Simulation summary

Te-doped 3C-SiC (F-43m) with 6.25% of the Si sites substituted (3.0×10²¹ cm⁻³) (periodically repeated neutral dopants, lattice constants fixed at the undoped r2SCAN values, no SOC) was studied in HSE06 on r²SCAN geometries (remark: this method missed its lab check), where its calculated change in the band gap (undoped host with as many electrons in jellium) equals -0.203 eV, its optical effective mass (undoped host with as many electrons in jellium) equals 0.434 m_e and its unscreened plasma energy (undoped host with as many electrons in jellium) equals 4.38 eV.
Within r²SCAN, GaAs (F-43m) with Be on 1.56% of the Ga sites (3.4×10²⁰ cm⁻³) (periodic array of neutral dopants, at the undoped r2SCAN lattice, no spin-orbit coupling) (remark: the same calculation in HSE06 missed its lab check) is found to have a calculated change in the band gap (undoped host with as many holes in jellium) of 0.003 eV, a rise of the absorption edge (undoped host with as many holes in jellium) of 0.287 eV, an optical effective mass (undoped host with as many holes in jellium) of 0.397 m_e and a unscreened plasma energy (undoped host with as many holes in jellium) of 1.09 eV.
Within r²SCAN, In-doped ZnO (P63mc, 6.25% of Zn sites substituted, 2.6×10²¹ cm⁻³) (periodically repeated neutral dopants, lattice constants fixed at the undoped r2SCAN values, no SOC) (remark: the same calculation in HSE06 missed its lab check) is found to have a calculated change in the band gap (undoped host with as many electrons in jellium) of -0.057 eV, a rise of the absorption edge (undoped host with as many electrons in jellium) of 1.958 eV, an optical effective mass (undoped host with as many electrons in jellium) of 0.583 m_e and a unscreened plasma energy (undoped host with as many electrons in jellium) of 2.50 eV.
Si:Bi (Fd-3m, [Bi] = 3.9×10²⁰ cm⁻³, 0.781% of Si sites) (periodically repeated neutral dopants, lattice constants fixed at the undoped r2SCAN values, no SOC) was studied in LAK on r²SCAN geometries (remark: the same calculation in HSE06 missed its lab check), where its calculated change in the band gap (undoped host with as many electrons in jellium) equals -0.002 eV, its optical effective mass (undoped host with as many electrons in jellium) equals 0.341 m_e and its unscreened plasma energy (undoped host with as many electrons in jellium) equals 1.25 eV.